NiAuB (Cmcm) was studied in r2SCAN meta-GGA, where its crystal density equals 13.13 g/cm³, its formation energy ΔEcp relative to the most competing phases equals 84 meV atom⁻¹, its cohesive energy Ec equals 4.84 eV per atom and its D(EF) equals 0.32 per eV per atom.